Simulation summary

We ran RPA@r2SCAN on Zr2Rh2SbAs (P-4m2) and found that its mixing energy relative to ZrRhSb and ZrRhAs in the F-43m structure is 20.88 meV per atom.